r2SCAN+rVV10 gives K3CrS3 (C2/m) a net spin moment of 0.00 μB/atom.

DFT (r2SCAN) predicts that MnRh6Pt (P4/mmm) has a net spin moment of 0.00 μB/atom.

r2SCAN+U gives Tl2Mn3O8 (C2/m) a net spin moment of 0.00 μB/atom.

DFT (r2SCAN) gives Y4NiBi (P21/m) a net spin moment of 0.12 μB/atom.

DFT (r2SCAN) gives LaCe2AcN4 (P2/m) a net spin moment of 0.00 μB/atom.

DFT (r2SCAN) gives HfFeSi (Pnma) a net spin moment of 0.67 μB/atom.

r2SCAN+U+rVV10 gives Tl2Co3F8 (C2/m) a net spin moment of 0.69 μB/atom.

r2SCAN+rVV10 gives Ni2HfTe3 (P21/m) a net spin moment of 0.13 μB/atom.